First-principles data

We ran r²SCAN+rVV10 on tricarbonyl(trimethylenemethane)ruthenium adsorbed on a full inhibitor layer of (dimethylamino)trimethylsilane (bound by SiMe3(NMe2) → SiC5H14N* + ½ H2; 1.8 per nm²), less one molecule per cell, on bare Pt(111) (1.67 nm² cell) and found that its closest Ru···Pt contact, Ru of the molecule to Pt of the surface is 2.57 Å, its closest C···Pt contact, C of the molecule to Pt of the surface is 2.01 Å, its precursor Ru height relative to the top of the undisturbed layer (highest heavy atom) is -2.9 Å and its total Bader charge of the adsorbed molecule is -0.16 e.